According to the bands' velocities (r²SCAN, with PBEsol's spin-orbit correction), Y₃C₁₂Sb₂ in P3̄m1, no. 164 (spin-orbit: if heavy) has a bare plasma frequency from the r2SCAN functional, after any correction for spin-orbit effects of 3.80 eV.

At the r2SCAN level, ZnHgTe₂ in I4̄2d, no. 122 shows a calculated energy gap of 0.6 eV.

According to HSE06, BeZn₂O₃ in Imm2, no. 44 has a κ_L along the highest-κ_L direction (BTE, HSE06, 300 K) of 23.38 W/m·K.

According to r2SCAN, WTiC₂ in R3̄m, no. 166 has a V/N of 10 Å³/atom.

According to r2SCAN, AlZnPSe in R3m, no. 160 has a bulk elastic modulus of 77 GPa.

According to full matrix elements in PBEsol, on HSE06's bands, NaB₃C in Pnma, no. 62 (carriers: electrons) has an electron mobility calculated with full electron–phonon matrix elements of 77 cm² V⁻¹ s⁻¹.

According to r²SCAN+rVV10, from the optical spectrum, Cu₃K₂Se₃ in P6₃/mcm, no. 193 has a Drude plasma energy ħω_p of 2.91 eV.

At the r²SCANh level, AlZnON in I4₁md, no. 109 shows an enthalpy of formation of -1.5 eV atom⁻¹.

At the r2SCAN level, CdAlGe3Si3AsS in Cm shows a V/N of 22 Å³/atom.

At the r²SCAN+U level, HfCrSbO₆ in Pnc2, no. 30 shows a magnetic moment per atom of 0.0 μB per atom.

At the r2SCAN level, the (001) surface of Li6Ag3Sn in P4/mmm shows a γ_surf of 0.4 J m⁻².

According to Boltzmann equation in PET-MAD, on a structure that the potential relaxed and DFT didn't, Hf₂RbCs₃O₆ in Ama2, no. 40 (temperature: 300) has a ratio of coherences' conductivity κ_C to total lattice thermal conductivity at room temperature (Boltzmann equation, machine-learned force field) of 34.00 %, a relative weight of the four-phonon channel in the scattering of phonons that carry heat, from MLIP-based Boltzmann transport at room temperature of 17.0 %, a phonon mean-free-path at a normalised accumulated thermal conductivity of 0.5 at room temperature (Peierls–Boltzmann equation, ML interatomic potential) of 2.4 nm, a lattice thermal conductivity κ_a at room temperature (Boltzmann transport, ML potential) of 1.72 W/m·K, a MLIP-BTE κ_l ∥ b at room temperature of 0.63 W/m·K and a lattice thermal conductivity κ_L in the c direction at room temperature from the phonon BTE with a machine learning interatomic potential of 0.58 W/m·K.

At the r²SCAN, intrinsic part, bands filled at 300 K level, La₂PoTe₃ in P4̄m2, no. 115 shows a spin Hall conductivity (r2SCAN) of -21 ħ/e S/cm and an unconventional spin Hall conductivity (r²SCAN, spin polarisation along the spin flow) of 127 ħ/e S/cm.

At the PBEsol level, Zr₄AlN₃ in P6₃/mmc, no. 194 shows a shear modulus G of 123 GPa and an E of 303 GPa.

According to r²SCAN, quasi-harmonic to first order, ZrFe5 in F-43m has a direction-averaged linear expansion coefficient α_L(300 K) computed with the r2SCAN functional of 8.4 10⁻⁶/K, an average linear thermal expansion coefficient from 300 to 1000 K calculated with r2SCAN of 8.9 10⁻⁶/K, an average Grüneisen parameter at room temperature (r2SCAN) of 1.41 and a (∂P/∂T)_V at room temperature (r2SCAN) of 3.98 MPa/K.

At the a learned potential, at 300 K with vibrations, on a structure that the potential relaxed and DFT didn't level, Al₃TaTiHf₂ in P6mm, no. 183 shows a MLIP atomic volume at room temperature with phonon contributions of 17.77 Å³/atom.

At the r2SCAN level, GaPd₂Li in P4/mmm, no. 123 shows a bulk elastic modulus of 129 GPa.

According to r²SCAN+U, Ni₂AsO₄F in Cc, no. 9 has a bulk elastic modulus of 124 GPa.

According to r2SCAN, AlLa₃Te₆ in Cmc2₁, no. 36 (temperature: 300) has a r2SCAN Boltzmann-transport lattice thermal conductivity κ_l along the best-conducting direction at room temperature of 1.49 W/m·K, an isotope-pure κ_ph at room temperature, averaged over directions (BTE, r2SCAN) of 1.40 W/m·K, a fractional four-phonon contribution to the inverse lifetime of heat-carrying phonons at room temperature from Boltzmann transport theory at the r2SCAN level of 5.5 %, a κ-weighted median phonon MFP (r2SCAN, BTE, 300 K) of 46.3 nm, a BTE-calculated LTC along the a axis at room temperature using r2SCAN of 1.49 W/m·K and a b-axis κ_l at room temperature obtained by solving the BTE with the r²SCAN functional of 1.22 W/m·K.

According to HSE06, fluorite-type manganese(II) fluoride has a calculated energy gap of 5.3 eV. Experimentally, MnF2 (phase not stated) has a band gap of 9.9 eV (polymorph uncertain).

According to r2SCAN, SrNa₂N₆ in Immm, no. 71 has a shear modulus G of 18 GPa and an E of 47 GPa.

According to r2SCAN, V6GeAs in Pm-3 has a logarithmic average phonon frequency ω_log in r2SCAN of 24.7 meV, a r2SCAN London penetration depth λ_L in the clean limit of 83 nm, a coherence length ξ of the defect-free superconductor calculated with the r2SCAN functional of 12 nm, a Fermi-surface variation of the superconducting energy gap Δ calculated with r2SCAN of 45 %, an electron–phonon coupling constant times mean square phonon energy in r2SCAN of 658 meV² and a thermodynamic critical field H_c at 0 K of 252 mT.

According to r2SCAN, CuNaSi₆As₆ in P2/m, no. 10 has an enthalpy of formation of -0.1 eV atom⁻¹.

According to strained cells' stresses (r²SCAN+rVV10), Y₂Te₃ (yttrium(III) telluride) in Immm, no. 71 (temperature: 300, bands: hse06, carriers: electrons, doping: 19) has a longitudinal modulus M passed to AMSET of 65 GPa.

According to r²SCAN, with independent particles, trigonal dititanium carbide in R3̄m, no. 166 has a k (film, λ = 365 nm) of 2.07 and a film refractive index at 365 nm of 2.89.

According to r2SCAN, GaZn₃Cu₂ in P3̄m1, no. 164 has a transport spin polarisation P_t (negative for minority spin) of 0.00 %, a lowest plasma frequency ω_p along any direction of 7.72 eV, a plasma frequency maximized over polarization directions of 7.86 eV, a resistivity scaling figure of merit ρ_0 × λ of 10.7 10⁻¹⁶ Ω m², a product of bulk resistivity and mean free path along the most favourable axis of 10.4 10⁻¹⁶ Ω m² and a ρλ figure of merit along the least favorable axis of 10.8 10⁻¹⁶ Ω m².

At the r²SCAN+rVV10 level, Hg₂MoO₄ (mercurous molybdate) in P2/c, no. 13 shows a V/N of 16 Å³/atom.

At the HSE06 level, HfMo3O8 in P63mc shows a calculated minimum direct band gap of 2.19 eV.

At the r2SCAN level, Cu₂CaSi(101̄3) surface in P6₃/mmc, no. 194 shows a work function Φ of 3.7 eV.

According to PBEsol, with HSE06's band energies, Al₃CdAs₃Se in R3m, no. 160 (carriers: electrons) has an acoustic-mode share of the resistance to electron transport, to the nearest 5 percent of 5 % and a conduction-band density-of-states mass from the HSE06 band structure of 0.25 m0.

At the Boltzmann equation in PET-MAD, on a structure that the potential relaxed and DFT didn't level, W₂HfN₄ in Pbcn, no. 60 (temperature: 300) shows an isotropic average of the lattice thermal conductivity κ_l at room temperature from MLP-based BTE calculations of 17.41 W/m·K, a largest principal value of the lattice thermal conductivity tensor at room temperature (machine learning interatomic potential, phonon BTE) of 25.57 W/m·K, a Boltzmann-transport lattice thermal conductivity κ_l along the poorest-conducting direction at room temperature from a machine-learned force field of 6.92 W/m·K, a max/min LTC anisotropy at room temperature (MLIP-BTE) of 3.69, a direction-averaged LTC in the isotopically pure limit at room temperature (MLP-based phonon BTE) of 18.64 W/m·K and a phonon ⟨Γ/ω⟩ at room temperature (MLIP, BTE) of 0.45 %.

According to r²SCAN+U, Rb3NiO2(O2) in C2/m (remark: the magnetic order is undecided) has a magnetic moment per atom of 0.1 μB per atom.